First-principles data

MoW$_3$Se$_4$Te$_4$ in No. 187, point defect Ta$_\text{Mo}$, 1 in 4 | rVV10 | calculated widest gap near the Fermi level: 0.216 eV | calculated gap between filled and empty levels: 0.000 eV
LiTl2SbCl6 in C2/m, neutral Tl vacancy, 30-atom cell | DD-RSH-CAM | calculated widest gap near the Fermi level: 2.462 eV | calculated gap between filled and empty levels: 1.812 eV | net spin moment of the cell: 1 μB | largest spin moment on one atom: 0.217 μB